DFT (r2SCAN) predicts that the (1 0 3) surface of Ba$_{3}$ZrRuO$_{7}$ in I4mm, #107 (half a plane of O termination above Ba and, on the other side, half a plane of O termination above ZrO) has a mean surface energy of 1.25 J/m² and a mean tensile surface stress averaged over directions of 0.3 N/m.